Computed values

HfSO₅ in Pnma, no. 62 | PBE | formation energy -2.23 eV per atom
FeReO₄ in C2/m, no. 12 | PBE+U | formation energy -1.87 eV per atom